DFT-LDA gives orthorhombic gadolinium scandate an electronic dielectric constant of 5.10.

BLYP gives brucite magnesium hydroxide (P3̄m1, trigonal) an electronic dielectric constant of 2.47. Experiment gives Mg(OH)2 (P-3m1) an electronic permittivity of 2.5 (brucite, single crystal, along c, square of measured refractive index).

B3LYP gives Be3Al2Si6O18 (P6/mcc) an electronic dielectric constant of 2.38.

RPBE predicts that β-magnesium silicide has an electronic dielectric constant of 15.2. Experimentally, Mg2Si (Fm-3m) has an electronic permittivity of 13.3.

r2SCAN meta-GGA predicts that HgSb₄S₈ (C2/c, monoclinic) (geometry from r2SCAN plus rVV10 nonlocal correlation) has an electronic dielectric constant of 10.2. In the lab, HgSb4S8 (C2/c) shows an electronic permittivity of 7 (livingstonite, 295 K).

PBE+D3 gives rock salt sodium bromide (Fm3̄m, cubic) an electronic dielectric constant of 2.91. In experiments on it, the electronic permittivity is 2.62 (NaCl type).

r2SCAN0 predicts that Ba₂ZnSi₂O₇ (C2/c, monoclinic) has an electronic dielectric constant of 2.80.

revPBE+D3 predicts that YIG (YIG) has an electronic dielectric constant of 9.09. When it is measured, the electronic permittivity is 5 (garnet, approximate value).

HSE06+D3 gives wurtzite beryllium oxide (P6₃mc, hexagonal) an electronic dielectric constant of 2.93. Experimentally, it has an electronic permittivity of 2.9 (from n squared).

PBE0 gives cobalt(II) bromide (CoBr₂) (P3̄m1, trigonal) an electronic dielectric constant of 3.44.

PBE+D3 predicts that corundum-type Mg₄Nb₂O₉ has an electronic dielectric constant of 4.05.

GGA-PBEsol predicts that zinc-blende InP (F-43m) has an electronic dielectric constant of 11.6. In the lab, it shows an electronic permittivity of 9.61 (300 K).

HSE06 hybrid DFT gives zinc-blende AlP (F-43m) (on the r2SCAN structure) (remark: on the structure from r²SCAN) an electronic dielectric constant of 7.22. In experiments on AlP (F-43m), the electronic permittivity is 7.4 (cubic).

HSE06 hybrid DFT predicts that lithium metagermanate (Li₂GeO₃) (Cmc2₁, orthorhombic) has an electronic dielectric constant of 2.76.

RPBE predicts that double perovskite Ca₂AlNbO₆ has an electronic dielectric constant of 4.56.

r2SCANh predicts that sodium tungstate (Na₂WO₄) (Fd3̄m, cubic) has an electronic dielectric constant of 2.68.